{"compound": "wurtzite CdSe", "space_group": "P63mc", "experiment": "hole mass = 0.6 m_e", "method": "PW91", "reciprocal of the direction-averaged inverse hole effective mass [m_e]": 0.166}